Formula, Symmetry, System, Functional, Remark, net magnetization [Bohr magnetons per atom]
Rb3CrO8, "I-42m, #121", lattice parameters set to K3CrO8 values, PBEsol, -, 0.08
Cr3GaC2, "P63/mmc, #194", +1% axial strain in the [11-20] direction, r2SCAN, -, 0.77
MnAg3, "I4/mmm, #139", -, PBEsol+SOC, not the ground state, 1.07
MnO, Cm, at 4 GPa, PBEsol, -, 0.00
MnCo3Al2Ga2, P4/mmm, P4/mmm order with 17% unlike pairs, PBEsol, -, 0.27
Ni5Si, "Cmmm, #65", FM state, LDA (VWN), -, 0.00
MgFePdPt, "Pmmm, #47", -, r2SCAN, -, 0.93
Mn5Pt4Au, "P4/mmm, #123", FM state, MVS, -, 2.30
NdPd2Pb2, "I4/mmm, #139", -, HSE06, not the ground state; doubtful: the cell isn't fully relaxed, 0.81
Ni5PdIn2, "I4/mmm, #139", -, r2SCAN, -, 0.23
MnNi5, "P-62m, #189", -2.25% biaxial (0001) strain at constant perpendicular cell length, HSE12s, -, 1.46
UAgSn, "P63/mmc, #194", -, PBEsol+SOC, -, 0.81